First-principles data

Compound; Space group; Method; Average volume per atom [Å^3/atom]
Pt2Ni3Al5; P4/mmm; DFT-r2SCAN; 12.8